## interstitial O at the (8 -9 1 12)/(3 2 -5 -18) asymmetric grain boundary (64°) of hcp Ru, rank 116 among 159 sites, lowest MLIP energy first, solute density 0.8 nm⁻²
GGA-PBEsol results
remark: not checked against measurements
segregation energy, E_seg = E(segregated) − E(most stable site in bulk Ru): -0.56 eV